Computed values

When trigonal Sn$_{3}$SiGe$_{4}$ (space group P3m1, No. 156) ((11$\bar{2}$0) in-plane biaxial strain of -0.5%) is calculated with GFN1-xTB (tight binding), the energy relative to the unstrained cell is 0.195 meV/atom and the mean in-plane stress, positive in tension is -0.308 GPa.